DFT results

Compound; Space group; Case; Theory; Remark; Result
Ge5S2Te3; Cm, #8; -; PET-OMat-S (machine-learned potential); -; minimum optical phonon frequency ω_min at the Γ point (imaginary modes negative) 38.18 cm^-1
Ba4TeSe3; R-3m; -; DFT (PBEsol); -; "minimum optical phonon frequency ω_min at the Γ point (imaginary modes negative) 47.16 cm^-1; ε_∞ (isotropic average) 5.740; long-wavelength index of refraction (isotropic average) 2.396; birefringence n_∥ − n_⊥ relative to the optic axis -0.009"
Cu2SnGeTe4; I-42m, #121; -; HSE06 hybrid DFT; -; minimum optical phonon frequency ω_min at the Γ point (imaginary modes negative) 26.53 cm^-1
Al6As5Sb; Pmm2, #25; -; r2SCAN meta-GGA; -; "minimum optical phonon frequency ω_min at the Γ point (imaginary modes negative) 61.82 cm^-1; orientation-averaged phonon thermal conductivity at room temperature 48.96 W/mK; isotropic average of the lattice thermal conductivity tensor at room temperature in the absence of isotopic disorder 49.51 W/mK"
SnBr3; C2/m, #12; -; rVV10; -; minimum optical phonon frequency ω_min at the Γ point (imaginary modes negative) 21.28 cm^-1
NiSnF6; R-3, #148; at 2.5 GPa; PBEsol+U; -; minimum optical phonon frequency ω_min at the Γ point (imaginary modes negative) 142.3 cm^-1
CaCuGa2Ge; I4mm, #107; -; MACE-MPA-0 (machine-learned potential); -; minimum optical phonon frequency ω_min at the Γ point (imaginary modes negative) 79.52 cm^-1
InAl7N5AsP2; Pm, #6; -1% uniaxial strain along [010]; r2SCAN meta-GGA; -; minimum optical phonon frequency ω_min at the Γ point (imaginary modes negative) 80.07 cm^-1
MnRhPtAl; F-43m, #216; -; DFT (PBEsol); -; minimum optical phonon frequency ω_min at the Γ point (imaginary modes negative) 146.0 cm^-1
ScZr2MgN; P4/mmm, #123; +0.8% biaxial strain in the (001) plane; DFT (PBEsol); -; minimum optical phonon frequency ω_min at the Γ point (imaginary modes negative) 182.2 cm^-1
Cd8S6SeTe; R3m, #160; -; Stillinger-Weber (force field); -; minimum optical phonon frequency ω_min at the Γ point (imaginary modes negative) 29.33 cm^-1
InGa3PSb3; P3m1, #156; -; PET-OMAD-S (machine-learned potential); -; minimum optical phonon frequency ω_min at the Γ point (imaginary modes negative) 28.61 cm^-1
InAl3P2Sb2; R3m, #160; +0.5% biaxial strain in the (0001) plane; HSE06 hybrid DFT; -; minimum optical phonon frequency ω_min at the Γ point (imaginary modes negative) 45.95 cm^-1
TaAl3; Pm-3m; -; HSE06 hybrid DFT; -; minimum optical phonon frequency ω_min at the Γ point (imaginary modes negative) 198.2 cm^-1
silicon monosulfide; Cmc21, #36; +3% biaxial strain in the (010) plane; DFT-LDA; doubtful: the cell's symmetry or starting geometry may have kept it from a lower structure; minimum optical phonon frequency ω_min at the Γ point (imaginary modes negative) -45.34 cm^-1
PtCu2; Cmcm, #63; -; r2SCAN meta-GGA; -; minimum optical phonon frequency ω_min at the Γ point (imaginary modes negative) 97.77 cm^-1